Crystal; Space group; System; Method; Remark; Result
LaPdGa3; I-4m2; neutral vacant La site (Va_La), 25-atom cell, from the pure elements; PBE; doubtful: it includes the strain energy of another functional's geometry; defect formation enthalpy ΔH_f 3.7 eV
Cd4Se3S; P-43m; -; PBEsol; -; E_f -0.6 eV/atom
Pd2SeTe; P-6m2; -; PBE; -; computed band-gap energy 0.0 eV
Se; P3121; Bi substituting for Se, 1 in 27; PBE+D3(BJ); -; substitution energy E_sub 0.0 eV